Calculated properties

With DFT (PBEsol), we obtain for Ni₈Re (I4/mmm, no. 139) a wavenumber of the lowest-lying optical phonon at the Brillouin zone centre (negative if imaginary) of 155.2 cm^-1.